1. interstitially incorporated Cu in amorphous Y₂Si₂O₇, defect charge 0, ensemble average over cells: r2SCAN+rVV10 on r2SCAN geometries (remark: not checked against measurements; a learned potential made the glass; charge or spin leaves the guest in some cells; a saddle is unconfirmed) barrier to migrate 10 Å from its lowest site 1.42 eV
2. perovskite (SrTiO₃)_8 containing 4 substitutional Ca at Sr positions, one quasi-random cell, (001) film at -2% biaxial strain, space group P42mc, pseudocubic axes a ≤ b: DFT-LDA (remark: not checked against measurements; the perovskite cell's tilts and polarity may come from its cation order; for one orientation of the dopants; omits the quantum motion that keeps real SrTiO3 non-polar; includes local shifts around the defects) mean polar displacement of Ti along a 0.000 Å, mean polar displacement of Ti along b 0.000 Å, mean polar displacement of Ti along c 0.199 Å
3. Ag_Al point defect in the uppermost plane of the Al-terminated (110) facet of γ-TiAl, planes indexed using the cell with four atoms: BEEF-vdW on rescaled rev-vdW-DF2 geometries (remark: the same calculation in rev-vdW-DF2 missed its lab check on pure metals) substitution energy (Ag taken from solid Ag, Al returned to solid Al) 0.36 eV, segregation energy (from the like site 5.5 Å deep, negative if this site is favored) -0.75 eV
4. Si(100)-(2×1) surface with every surface dimer terminated by one H per atom, etch step (*Si)Si(OH)3 + H2O(g) + NH3(g) → *SiH + NH3(g) + Si(OH)4(g) (H2O breaking the last Si-Si back bond, with NH3 as the proton's relay; once the site has reacted with 2 H2O), surface unit cell of 1.18 nm²: transition-state theory on ωB97M-V//r2SCAN+rVV10 (remark: r2SCAN+rVV10 missed its lab check on barriers) log10 of the rate constant of crossing the barrier in s⁻¹ (from the adsorbed state, 25 °C) 1.3, log10 of the rate constant of crossing the barrier in s⁻¹ (from the adsorbed state, 250 °C) 5.7, log10 of the rate constant of crossing the barrier in s⁻¹ (from the adsorbed state, 600 °C) 8.0
5. beta-Ga₂O₃, v_Ga, Ga site surrounded by 4 O atoms averaging 1.84 Å away, m_tot(q = 0) = 1 μB, m_tot(q = -1) = 2 μB, q = 0 not in its ground-state configuration: HISS (remark: one charge is never the lowest (negative U); may be a broken-symmetry spin state; such values missed their lab check) vertical emission energy if radiative (electron capture at charge 0) 2.05 eV, vertical photoionization energy (electron release from charge -1) 5.05 eV
6. Mo₃Si [No. 223], Pt_Mo: LAK + defect scattering theory (remark: not checked against measurements) residual resistivity in the dilute limit 20.4 μΩ cm per at.%
7. clean (110) facet of W, reaction SiMe3(NHSiMe3) → C6H18NSi2* + H* (by C-H scission; SiMe3(NHSiMe3) = hexamethyldisilazane), 1.13 nm² supercell, gas pressure 10 Pa: transition-state theory on r2SCAN+rVV10 (remark: this method missed its lab check on sticking probabilities; assumes that the H is carried off) log10 of the net rate per site in s⁻¹, ignoring competing reactions (150 °C) 4.3, log10 of the net rate per site in s⁻¹, ignoring competing reactions (250 °C) 4.2, log10 of the net rate per site in s⁻¹, ignoring competing reactions (350 °C) 3.9, log10 of the net rate per site in s⁻¹, ignoring competing reactions (450 °C) 3.2
8. interstitially incorporated Cu in amorphous Hf₂Si₂O₅N₂, defect charge +1, ensemble average over cells: r²SCAN (remark: not checked against measurements; a learned potential made the glass) barrier to migrate 10 Å from its lowest site 1.61 eV